First-principles data

Br5NiRb2 (space group I4mm, No. 107), with the lattice vectors of Cs2NiBr5; PBEsol+DMFT; largest local d moment surviving at long times in the paramagnet 1.041 μ_B; largest instantaneous d-electron local moment 1.399 μ_B
Au2MgSc (space group Fm-3m, No. 225); rSCAN; density of states within about 0.2 eV of the Fermi energy 0.484 states/eV per atom; avg. Fermi velocity v_F 7.709 10⁵ m/s
Ge2LaPdZn (space group I-4m2, No. 119), (110) plane strained biaxially by -1%; r2SCAN meta-GGA; a-axis lattice constant 4.265 Å; c 10.52 Å; crystallographic density D_x 7.912 g cm⁻³; average nearest-neighbour interatomic distance 2.664 Å; shortest La–neighbor distance in the first coordination shell 3.238 Å; longest La–neighbour distance in the first coordination sphere 3.386 Å
GaRhRuSc (space group F-43m, No. 216); DFT-LDA; bulk modulus B 201 GPa
Ca3F3P (space group P21/m, No. 11); HSE06 hybrid DFT; calculated E_g 1.74 eV
HfPdTi (space group P4/nmm, No. 129); HSE06 hybrid DFT; calculated E_g 0.00 eV
AlN4Sc3 (space group I4/mmm, No. 139); vdW-DF-C09; calculated smallest direct gap 0.310 eV
BeS2Se2Zn3 (space group Cmm2, No. 35), (001) plane strained biaxially by -1%; r2SCAN meta-GGA; average volume per atom 19.5 Å3/atom
CdMgS4Zn2 (space group I-4, No. 82); mBEEF; ΔH_f -1.04 eV atom⁻¹
Ga2Na2OSe3 (space group C2, No. 5); HSE06 hybrid DFT; crystallographic density D_x 4.030 g cm⁻³; average nearest-neighbour interatomic distance 2.202 Å; a-axis lattice constant 10.57 Å; unit-cell edge length b 6.370 Å; c 6.125 Å; β (conventional cell) 118.9 deg
Cl6MgRbSb (space group P312, No. 149); r2SCAN meta-GGA; crystallographic density D_x 2.578 g cm⁻³; average nearest-neighbour interatomic distance 2.622 Å; a-axis lattice constant 6.738 Å; c 7.276 Å; mean Cl-site bond distance (CN = 2) 2.593 Å
Co2W (space group Cmcm, No. 63); DFT (PBEsol); frequency of the lowest Γ-point optical mode (negative values denote imaginary frequencies) 113.2 cm-1
Pb2GeSn (space group Pmm2); PET-OMAD-S (machine-learned potential) (remark: without LO-TO splitting); highest phonon wavenumber at q = 0 (without LO–TO splitting) 194 cm-1
Fe4Ge3SiY2 (space group Amm2, No. 38); GAM (remark: doubtful: it relaxed to a cell whose proportions differ from the given one's by over 8%); net spin moment 1.04 μ_B/atom
Cd2BN2Cl (space group C2/c); r2SCAN meta-GGA; ΔH_f -0.56 eV atom⁻¹
AlAs3Ga3P (space group Pmm2, No. 25), biaxially strained by +1.5% in the (001) plane, cell otherwise fixed; DFT (PBEsol); frequency of the lowest Γ-point optical mode (negative values denote imaginary frequencies) 72.65 cm-1